Calculated properties

r²SCAN+rVV10 on r²SCAN geometries run on zirconium (space group P6_3/mmc, no. 194), cleavage along the (10-10) plane, fracture between adjacent planes of atoms initially 1.87 Å apart (remark: not checked against measurements; r2SCAN probably overstates the clean faces' magnetism) finished: relaxed work of separation (both faces together, in the 1×1 cell) = 3.94 J/m², rigid work of separation (both faces together, unrelaxed) = 3.99 J/m², peak traction (in rigid separation, estimated at r2SCAN's peak opening) = 18.5 GPa
r²SCAN+rVV10 on r²SCAN geometries run on CaO (space group Fm-3m), cleavage on the (110) plane, cut between atomic planes 1.69 Å apart, with Ca and O outermost on both sides (remark: not checked against measurements) finished: relaxed work of separation (both faces together, in the 1×1 cell) = 3.72 J/m², rigid work of separation (both faces together, unrelaxed) = 4.07 J/m², peak traction (in rigid separation, estimated at r2SCAN's peak opening) = 23.3 GPa
r²SCAN+rVV10 on r²SCAN geometries run on RuTi (space group Pm-3m, no. 221), cleavage along the (100) plane, stepped cut, 3.07 × 6.13 Å cell (remark: not checked against measurements; r2SCAN probably overstates the clean faces' magnetism) finished: relaxed work of separation (both faces together, for the lowest structure found in r2SCAN) = 6.70 J/m²
r²SCAN run on Cu (space group Fm-3m), cleavage through a sheet of S on Cu sites in the (111) plane, 18.09 S per nm² or 1 per primitive cell of the plane, neutral cell, cut between atomic planes 2.06 Å apart (remark: not checked against measurements) finished: relaxed work of separation (both faces together) = 0.927 J/m²
PBEsol on rescaled r²SCAN geometries run on zinc telluride (space group F-43m, no. 216), cleavage along the (111) plane, stepped fracture surface, in-plane cell vectors of 8.65 and 8.65 Å at 60° to each other (remark: not checked against measurements; may depend on the slab's thickness) finished: relaxed work of separation (both faces together, for the lowest structure found in r2SCAN) = 0.859 J/m²